Simulation summary

Formula & Space group & Case & Theory & Calculated electronic band gap [eV] \\
\hline
Y-Al compound Y3Al2 & P4_2/mnm, tetragonal & (100) facet, 4.1 Å film & DFT-r2SCAN & 0.00 \\